Formula	Space group	System	Functional	Remark	Result
Cr2LaSi2	I4/mmm	uniaxial strain ε = +1.6% along [110]	DFT-PBEsol	-	avg. transverse strain ε_T -0.364 %
Hf3Fe	Pm-3n	-	AM05	not the ground state	calculated E_g 0.0 eV